Calculated properties

crystal; space group; case; functional; result
YAsO3; #160; -; r2SCAN; volume per atom 17.4 Å³/atom
Gd2W2O9; P21/c; -; r2SCAN; "elongation of the Wulff shape 1.05; flatness of the equilibrium crystal shape 1.23; equilibrium morphology sphericity 0.905"
BaAgP; #194; -; r2SCAN+rVV10; net magnetization 0.00 μ_B/atom
Mg2CdSe3; #9; interstitial O; r2SCAN+rVV10, against HSE06's band edges; "acceptor CTL w.r.t. VBM 1.68 eV; deepest defect level measured from the nearest band edge 1.20 eV"